At the r2SCAN meta-GGA level, the (001) face of Zr₈CN₂ (C2/m, #12) (4.9 Å thick layer) shows a work function Φ of 3.9 eV.

According to DFT-LDA, AlRu₄Ge₅ (Amm2, #38) has a density of states within about 0.4 eV of the Fermi energy of 0.725 states/eV per atom and a maximum local spin moment of 0.000 Bohr magnetons.

According to r2SCAN meta-GGA, the (110) face of LaMg₄Ca₃ (P4/mmm, #123) (11.1 Å thick layer) has a work function Φ of 3.1 eV.

At the r2SCAN meta-GGA level, a neutral Sc-site vacancy (v_Sc) in V₂Sc₂Ge₂N (I4/mmm, #139) (simulation box of 35 atoms) shows a greatest distance moved by any host atom of 0.088 Å.